First-principles data

a single Cu adatom on one layer of pseudomorphic Co on Cu(100); transition-state theory on r2SCAN+rVV10 with PBEsol's prefactor (remark: not checked against measurements; the added element's arrangement is assumed); rate constant k_hop(25 °C) per path, easiest direction: 140 s⁻¹; rate constant k_hop(100 °C) per path, easiest direction: 17000 s⁻¹; rate constant k_hop(250 °C) per path, easiest direction: 4.1e+06 s⁻¹; rate constant k_hop(400 °C) per path, easiest direction: 8.5e+07 s⁻¹
single Cu atom adsorbed on monolayer MoTe2; transition-state theory on HSE06//r2SCAN+rVV10 with r2SCAN+rVV10's prefactor (remark: the same calculation in r2SCAN+rVV10 missed its lab check on barriers; the program warned about an electronic state); rate constant k_hop(25 °C) per path, easiest direction: 8.7e+07 s⁻¹; rate constant k_hop(100 °C) per path, easiest direction: 8.1e+08 s⁻¹; rate constant k_hop(250 °C) per path, easiest direction: 1e+10 s⁻¹; rate constant k_hop(400 °C) per path, easiest direction: 4.3e+10 s⁻¹
single tungsten adatom on tungsten (110) with tin on a quarter of the top-layer lattice sites; transition-state theory on PBEsol with r2SCAN+rVV10's prefactor (remark: not checked against measurements; the added element's arrangement is assumed); rate constant k_hop(25 °C) per path, easiest direction: 4.7e-27 s⁻¹; rate constant k_hop(100 °C) per path, easiest direction: 2.8e-19 s⁻¹; rate constant k_hop(250 °C) per path, easiest direction: 2e-10 s⁻¹; rate constant k_hop(400 °C) per path, easiest direction: 1.6e-05 s⁻¹
one adsorbed Mo atom on a (110)-oriented Ta substrate compressed by 1.5% along both in-plane directions; transition-state theory on RPBE with r2SCAN+rVV10's prefactor (remark: not checked against measurements); rate constant k_hop(25 °C) per path, easiest direction: 760 s⁻¹; rate constant k_hop(100 °C) per path, easiest direction: 64000 s⁻¹; rate constant k_hop(250 °C) per path, easiest direction: 1e+07 s⁻¹; rate constant k_hop(400 °C) per path, easiest direction: 1.6e+08 s⁻¹